Computed values

| compound | symmetry | method | result |
|---|---|---|---|
| VPdPt2 | P4/mmm | r²SCAN | reflectance (450 nm) 69 %; reflectance (550 nm) 69 %; reflectance (633 nm) 62 %; reflectance (650 nm) 62 % |
| C6H9ClN2O6S | No. 4 | r2SCAN+rVV10 | electrons per atom (filled shells, C 2p) 2.9; band centre from the valence band top (filled shells, C 2p) -4.16 eV; electrons per atom (filled shells, H 1s) 0.6; band centre from the valence band top (filled shells, H 1s) -6.25 eV; electrons per atom (filled shells, O 2p) 4.8; band centre from the valence band top (filled shells, O 2p) -2.89 eV |
| Ag3Sr3Zn8 | No. 71 | r²SCAN | reflectance (450 nm) 67 %; reflectance (550 nm) 69 %; reflectance (633 nm) 74 %; reflectance (650 nm) 74 % |
| IrRu5W2 | No. 139 | r²SCAN | unscreened plasma energy of free electrons 6.94 eV; lowest plasmon 10.17 eV; plasmonic quality −ε1/ε2 at 633 nm 0.11; sunlight absorbed by an opaque piece 30 %; daylight through a 10 nm film 9 %; width of hyperbolic range 0.00 eV |